First-principles data

antipolar Pbca phase of Hf0.5Zr0.5O2 with 3.12% of the cations replaced by La, another 3.12% by Gd and 1.56% of the O atoms removed for charge compensation, stress-free, one quasi-random Hf15Zr15LaGdO63 cell; PBEsol (remark: not checked against measurements); min(a_pc, b_pc, c_pc): 5.027 Å; pseudocubic lattice parameter b_pc, with a_pc ≤ b_pc ≤ c_pc: 5.095 Å; largest of the three pseudocubic cell lengths: 5.255 Å